Simulation summary

## AlBN<sub>2</sub> (P3m1), -3% biaxial strain in the (0001) plane
PBEsol results
strain-induced change in total energy: 27.84 meV per atom
direction-averaged in-plane stress σ<sub>ip</sub> (positive for tension): -19.04 GPa

## wurtzite SiC, -0.75% biaxial strain in the (0001) plane
PET-OMat-S (machine-learned potential) results
strain-induced change in total energy: 2.202 meV per atom
direction-averaged in-plane stress σ<sub>ip</sub> (positive for tension): -4.553 GPa

## In2PAs (P-4m2), -0.8% biaxial strain in the (110) plane
LDA results
strain-induced change in total energy: 0.908 meV per atom
direction-averaged in-plane stress σ<sub>ip</sub> (positive for tension): -0.706 GPa

## AlB<sub>3</sub>N<sub>2</sub>P<sub>2</sub>, nanosheet, -1.5% biaxial strain in its plane
GFN1-xTB (tight binding) results
strain-induced change in total energy: 5.270 meV per atom
avg. in-plane σ<sub>2D</sub> (tension > 0): -2.851 N/m

## akimotoite (MgSiO<sub>3</sub>), -1% uniaxial strain along [0001]
PBEsol results
strain-induced change in total energy: 0.899 meV per atom
uniaxial stress (+ tensile, − compressive): -3.319 GPa

## GeSi<sub>2</sub>O<sub>6</sub> (C222), -0.75% biaxial strain in the (001) plane
LDA results
strain-induced change in total energy: 0.538 meV per atom
direction-averaged in-plane stress σ<sub>ip</sub> (positive for tension): -0.808 GPa

## HfSnSe<sub>2</sub>Te<sub>2</sub>, nanosheet, -3% biaxial strain in its plane
PET-MAD-S 1.6 (machine-learned potential) results
strain-induced change in total energy: 15.76 meV per atom
avg. in-plane σ<sub>2D</sub> (tension > 0): -1.986 N/m

## ordered Cd<sub>0.5</sub>Zn<sub>0.5</sub>O (P3m1), +2.4% biaxial strain in the (0001) plane
PBEsol results
strain-induced change in total energy: 6.123 meV per atom
direction-averaged in-plane stress σ<sub>ip</sub> (positive for tension): 3.016 GPa